DFT results

amorphous phase of MgSiO3, one Ar atom, at one cell's bottleneck, in a ring of 5 Mg, 2 Si and 7 O atoms, centred 1.27 Å from the nearest atom of the undisturbed glass, closest contact Ar to O 2.48 Å / r2SCAN+rVV10 (remark: a learned potential made the glass; bonds of the glass change) / jump distance 6.6 angstrom / greatest start-to-end displacement of an atom of the glass matrix in the activated hop 0.8 angstrom / barrier height of that single hop above the higher of its two minima, at coarser numerical settings 1.57 eV / single-jump Ea from the more stable side (coarser settings) 2.41 eV
the reaction AlH(CH3)2* → AlH(CH3)* + CH3* on Al/Sc-terminated Al3Sc(111) precovered with 2.5 Me-amd per nm², 2.03 nm² cell, Me-amd: N,N'-dimethylacetamidinate / optB88-vdW//rev-vdW-DF2 (remark: this method puts whole depositions too far uphill) / ΔEr (each adsorbed species calculated separately) 0.15 eV
zincite (ZnO), Ir on the Zn site, charge +1, spin 1, about Cs symmetry, nucleus: O with 4 Zn at 1.95 to 1.97 Å, 4.97 Å from the atom with the most spin, mean of 2 alike / HSE06 / isotropic ¹⁷O HFCC -2.11 MHz / anisotropic ¹⁷O hyperfine coupling constant b (A∥ = a + 2b) -0.45 MHz / ¹⁷O nuclear quadrupole coupling e²Qq/h -0.45 MHz / ηQ 0.84 / spin density integrated over the atom's Voronoi cell 0.005 electrons / p-orbital spin population in the atom's PAW sphere 0.004 electrons
Ti on the Al site at the coincidence interface between RuAl(110) and O-terminated α-quartz SiO2(0001), A = 1.26 nm² per solute, coincidence lattice of 10:6 surface meshes, azimuthal rotation 0°, SiO2 strained by 1.1% and -1% / r²SCAN (remark: not checked against measurements; an idealized interface, with no sites tried inside the SiO2; the partner has distorted; may not be fully relaxed; the host has moments that may be an artifact; the interface was relaxed in a higher electronic state) / min E_seg vs. substitutional solute in bulk RuAl (E_seg < 0: segregation favored) -0.29 eV
rhodium interstitial in amorphous Ge2As3Se5, defect charge +1, ensemble average over cells / r²SCAN (remark: not checked against measurements; a learned potential made the glass; the guest binds to a flaw of the glass in some cells; may be too low, as a lower state was found; a lower path may be missing) / overall barrier to travel 10 Å from the most stable position 1.71 eV
(Zn, Sb) co-doped anatase TiO2 (2 Zn_Ti + 4 Sb_Ti in 12 f.u.), lowest arrangement found, stress-free, space group Cc, the ideal anatase cell's axes a ≤ b / r2SCAN+rVV10 (remark: not checked against measurements; includes local shifts around the defects) / average Ti polar off-centering along a 0.000 angstrom / polar displacement parallel to b averaged over titanium sites 0.002 angstrom / mean polar off-centring of titanium along the c axis 0.015 angstrom / ionic polarisation using formal charges 2.1 μC/cm2
cubic Mo3Si [Pm-3n], Ag interstitial defect / r²SCAN (remark: not checked against measurements; it pushes an atom of Si off its site) / Ag defect formation energy (reference: elemental bulk Ag) 8.26 eV
amorphous Ga2O3, O atom (neighbours Ga at 1.75 Å (which has 3 O), Ga at 1.81 Å (4 O); 2.66 Å from the defect) at an O vacancy (charge +2; the missing O was bonded to 3 Ga; nearest metals Ga at 2.4 Å, Ga at 2.5 Å, Ga at 2.7 Å, Ga at 3.1 Å and Ga at 3.7 Å) / r²SCAN (remark: such values missed their lab check; a learned potential made the glass; includes a lasting rearrangement of the glass; the sign means little, as η is near 1) / C_Q(¹⁷O) 4.92 MHz / asymmetry parameter η of the electric field gradient tensor 0.91
bimolecular surface reaction of MoF6 and BH2 adsorbates to MoF5 and BH2F adsorbates on the (111) face of molybdenum / harmonic transition-state theory on optB88-vdW//rev-vdW-DF2 (remark: the same calculation in rev-vdW-DF2 missed its lab check on barriers; the path may rise further; only an estimate, as no saddle converged) / log10 of the forward rate coefficient in s⁻¹ per surface site at 200 °C, for unit coverages of the reactants 8.3 / log10 of the forward rate coefficient in s⁻¹ per surface site at 300 °C, for unit coverages of the reactants 8.8 / log10 of the forward rate coefficient in s⁻¹ per surface site at 400 °C, for unit coverages of the reactants 9.2 / log10 of the reverse rate constant in s⁻¹ at 300 °C, per site at unit coverages -2.1
diffusion of F toward the bulk at the Si/Ti-terminated TiSi(210) surface, axes b < c < a, 1.0 F atoms/nm², from its most stable site up to 2.15 Å deep to that 2.15 to 4.3 Å deep / rev-vdW-DF2 (remark: not checked against measurements; a host atom moved far off its site; the saddle leads to a state with a displaced host atom) / overall barrier height excluding zero-point energy 1.12 eV / ΔE_ZPE (transition state minus initial state) 0 eV / preexponential factor A at 300 °C 4e+12 s⁻¹
amorphous oxide with a metal composition of In:Ga:Zn = 1:4:1, O atom (bonded to 3 Ga; 3.44 Å from the defect) at an O vacancy (charge 0; the missing O was bonded to 2 Ga; nearest metals Ga at 1.7 Å, Ga at 1.7 Å, Zn at 2.7 Å, Ga at 2.9 Å and Zn at 3.1 Å) / LAK on r2SCAN geometries (remark: such values missed their lab check; a learned potential made the glass) / C_Q(¹⁷O) 3.10 MHz
a-InGaO (In:Ga = 1:5), Ga atom (bonded to 4 O at 1.81 to 1.90 Å) (the lower in coupling of 2 such), quenched sample no. 3, free of defects / LAK on r2SCAN geometries (remark: such values missed their lab check; a learned potential made the glass) / ⁷¹Ga quadrupole coupling constant (C_Q) -23.5 MHz
free pair of neutral lutetium and lead atoms, lowest-energy state found, classical scattering from the repulsive branch, Pb incident on Lu at rest, as a function of laboratory energy / scalar-relativistic r2SCAN (remark: not checked against measurements) / nuclear stopping cross-section Sn(E) at E = 218 eV 640 eV Å² / nuclear stopping cross-section Sn(E) at E = 655 eV 1240 eV Å² / nuclear stopping cross-section Sn(E) at E = 2184 eV 2430 eV Å² / nuclear stopping cross-section Sn(E) at E = 6553 eV 4270 eV Å²
zinc-blende GaP [F-43m], Mn on the Ga site, charge 0, spin 2, about C3v symmetry, nucleus: Ga with 4 P at 2.36 to 2.37 Å, 3.82 Å from the atom with the most spin, mean of 3 alike / PBEsol on HSE06 geometries (remark: the isotropic part lacks core polarization) / isotropic hf interaction constant a of ⁶⁹Ga 14.9 MHz / ⁶⁹Ga anisotropic hyperfine parameter b (A∥ = a + 2b) 0.19 MHz
a-InGaO (In:Ga = 1:2), Ga atom (bonded to 5 O; 3.33 Å from the defect) (the lower in shift of 2 such) at interstitial H (charge +1; as a hydroxyl; nearest metals Ga at 2.3 Å, Ga at 2.5 Å, Ga at 2.6 Å, In at 2.8 Å and In at 2.9 Å) / r²SCAN (remark: not checked against measurements; a learned potential made the glass; without the cell's charged background, about 0.2 eV higher per unit of positive charge; with the core hole its sign may differ) / Ga 1s binding energy shift without final-state effects, relative to the Ga average in the defect-free film -0.23 eV / Ga 1s BE shift (initial state only, same atom, defective minus pristine) 0.03 eV
zinc-blende InP [F-43m], Cd on the In site neighboring N on the P site, charge -1, C3v symmetry, local vibrational mode: the highest of 2, 2-fold degenerate / RPBE at r2SCAN's lattice / harmonic frequency calculated in the 64-atom host supercell with one k-point 463 cm-1